Zn,O-codoped wurtzite Al0.75Sc0.25N with 4.17% of the cation sites occupied by Zn and 4.17% of the anion sites by O, unstressed, disorder represented by a single Al34Sc12Zn2N46O2 quasirandom cell by HSE06 hybrid DFT (remark: this method missed its lab check) → theoretical band gap (counting any defect levels) 4.52 eV
gadolinium-doped Al0.83Sc0.17N, hexagonal BN-like polymorph with planarity enforced, 4.17% cation-site doping, unstressed, disorder represented by a single Al38Sc8Gd2N48 quasirandom cell by r²SCAN+rVV10 (remark: the same calculation in HSE06 missed its lab check; 4f levels left out) → theoretical band gap (counting any defect levels) 2.44 eV
cubic (zinc blende) Al0.75Sc0.25N with 18.8 cation% substitutional Mg and compensating N vacancies (6.25% of N sites), unstressed, disorder represented by a single Al27Sc12Mg9N45 quasirandom cell by HSE06 on r²SCAN+rVV10 geometries (remark: this method missed its lab check) → theoretical band gap (counting any defect levels) 2.03 eV
TiO2 in the rutile structure with Al on 1 of the Ti sites and H on 1 of the interstitial sites in 8 formula units, coherent epitaxial (110) film on IrO2, most stable of the arrangements tested, P1 structure by DD-PBE0 on r²SCAN+rVV10 geometries (remark: not checked against measurements) → theoretical band gap 3.61 eV
polar o-HfO2 co-doped on the cation sublattice with Al (3.12%) and Ta (3.12%), σ = 0, Hf30AlTaO64 SQS (one configuration), lowest path found for P reversal of 32 f.u., no constraint on the path by HSE06 on r²SCAN+rVV10 geometries → theoretical band gap (at the transition state) 5.61 eV
antipolar o-HfO2 (Pbca) with uncompensated V_O on 1.56% of O sites, sharing the in-plane lattice of the polar phase's (001) film at -2% biaxial strain, in the orientation where its own energy is lowest, Hf32O63 computational cell by HSE06 on r²SCAN+rVV10 geometries (remark: not checked against measurements) → theoretical band gap (counting any defect levels) 2.74 eV
wurtzite AlN with Ga on 33.3% of the cation sites, stress-free, one quasi-random Al32Ga16N48 cell, lowest unconstrained path found for polarization reversal in 48 formula units by HSE06 on r²SCAN+rVV10 geometries → theoretical band gap (at the transition state) 4.37 eV
Al-doped rutile TiO2 with 2 Al replacing Ti and 1 O vacancy per 16 formula units, lowest-energy configuration found, (100) film under +1% biaxial strain, space group P1 by DD-PBE0 on r²SCAN+rVV10 geometries (remark: not checked against measurements; the rutile cell can't hold a distortion that may lower it) → theoretical band gap 3.35 eV
ZrO2:Ba (Pca2₁, 3.12% cation-site substitution, 1.56% of O sites vacant for charge balance), (001) epitaxial film, +3% biaxial strain, alloy modeled by one Zr31BaO63 SQS, polarization reversal of 32 formula units along the lowest path found without constraints by HSE06 on r²SCAN+rVV10 geometries → theoretical band gap (at the transition state) 5.01 eV
rock salt GaN with Mg on 4.17% of the cation sites and Zr on 4.17% of the cation sites, stress-free, one quasi-random Ga44Mg2Zr2N48 cell by HSE06 on r²SCAN+rVV10 geometries (remark: this method missed its lab check) → theoretical band gap (counting any defect levels) 2.02 eV
5-layer stack of WSe2 in AbA BcB CaC AbA BaB stacking, site letters run upward through the stack, cations lowercase and anions uppercase by rev-vdW-DF2 with spin-orbit coupling (remark: not checked against measurements) → theoretical band gap 0.88 eV
tetragonal (P42/nmc) HfO2 with Al on 12.5% of the cation sites, Ti on 6.25% of the cation sites and compensating vacancies on 3.12% of the O sites, stress-free, one quasi-random Hf26Al4Ti2O62 cell by r²SCAN+rVV10 (remark: not checked against measurements; the tetragonal cell is distorted, and is tetragonal only on average) → theoretical band gap (counting any defect levels) 3.43 eV
Si-doped antipolar orthorhombic Pbca Hf0.5Zr0.5O2 with 6.25% of the cation sites occupied by Si, -1% biaxial strain relative to the polar phase's (001) plane, lowest-energy orientation for this phase, one Hf15Zr15Si2O64 SQS cell by HSE06 on r²SCAN+rVV10 geometries (remark: not checked against measurements) → theoretical band gap (counting any defect levels) 5.26 eV
monoclinic (P21/c) Hf0.5Zr0.5O2 with Gd on 12.5% of the cation sites and compensating vacancies on 3.12% of the O sites, stress-free, one quasi-random Hf14Zr14Gd4O62 cell by HSE06 on r²SCAN+rVV10 geometries (remark: not checked against measurements; 4f levels left out) → theoretical band gap (counting any defect levels) 5.19 eV
antipolar Pbca phase of HfO2 with 12.5% cation-site V and 6.25% anion-site N substitution, unstressed, disorder represented by a single Hf28V4O60N4 quasirandom cell by r2SCAN meta-GGA (remark: not checked against measurements) → theoretical band gap (counting any defect levels) 2.36 eV
antipolar orthorhombic (Pbca) Hf0.5Zr0.5O2 doped with 18.8 cat.% Lu, charge-compensated by oxygen vacancies on 4.69% of the O sites, unstressed, disorder represented by a single Hf13Zr13Lu6O61 quasirandom cell by HSE06 on r²SCAN+rVV10 geometries (remark: not checked against measurements; a more distorted form of the stress-free antipolar phase is lower) → theoretical band gap (counting any defect levels) 5.46 eV
rutile-type TiO2 with 1 Si substituted for Ti per 8 formula units, (001) epitaxial film at a biaxial misfit strain of -2%, C2/m phase by DD-PBE0 on r²SCAN+rVV10 geometries (remark: not checked against measurements) → theoretical band gap 3.11 eV
wurtzite Al0.83Sc0.17N with La on 12.5% of the cation sites, stress-free, one quasi-random Al34Sc8La6N48 cell by HSE06 on r²SCAN+rVV10 geometries (remark: this method missed its lab check) → theoretical band gap (counting any defect levels) 3.46 eV
cubic rocksalt (B1) AlN with magnesium and tantalum substituting 16.7% and 8.33% of the cations, respectively, unstressed, disorder represented by a single Al36Mg8Ta4N48 quasirandom cell by DFT (PBEsol) (remark: the same calculation in HSE06 missed its lab check) → theoretical band gap (counting any defect levels) 1.11 eV
wurtzite ZnO with Be on 25% of the cation sites, (0001) film at -2% biaxial strain, one quasi-random Zn36Be12O48 cell by r²SCAN+rVV10 (remark: the same calculation in HSE06 missed its lab check) → theoretical band gap (counting any defect levels) 2.08 eV
Y-doped wurtzite Al0.67Sc0.33N with Y on 16.7% of cation sites, zero stress, single Al24Sc16Y8N48 SQS, homogeneous polarization switching via the nonpolar h-BN-like phase by HSE06 on r²SCAN+rVV10 geometries → theoretical band gap (at the transition state) 2.13 eV
bilayer HfSe2 with parallel AbC AbC stacking, site letters run upward through the stack, cations lowercase and anions uppercase by HSE06 on r²SCAN+rVV10 geometries (remark: not checked against measurements) → theoretical band gap 1.22 eV
perovskite-type CaTiO3 co-doped on the Ti sublattice with 1 Al and 1 Nb per 8 formula units, energetically most favorable arrangement found, stress-free cell (P-1) by r²SCAN+rVV10 (remark: not checked against measurements) → theoretical band gap 2.60 eV
bulk hexagonal (wurtzite) GaN, cell fully optimized at zero pressure by HSE06 on r²SCAN+rVV10 geometries (remark: not checked against measurements) → theoretical band gap 3.25 eV